The Sc_{C} defect in 4H-carborundum (4H polytype, hexagonal C site, charge state +1, Sc relaxed off-center, resembling a vacancy-interstitial pair) was studied in HSE06 (remark: from a small supercell, whose images affect the defect strongly), where its distance r(Sc–C) to the 2 nearest C atoms adjacent to Sc or to its site before relaxation equals 2.18 Å, its k_stretch(Sc–C) for the 2 nearest C neighbouring Sc or its starting site equals 8.1 eV/Å², its shortest Sc–Si distance among the neighbors of Sc and of its initial site equals 2.24 Å, its Sc–Si bond-stretching force constant (closest Si atom among the neighbours of Sc and of its original site) equals 17.1 eV/Å², its Sc–Si distance for the 2nd to 3rd nearest Si atoms among the neighbors of Sc and of its initial site equals 2.35 Å and its Sc–Si stretching force constant for the 2nd to 3rd nearest Si atoms among the neighbors of Sc and of its initial site equals 13.3 eV/Å².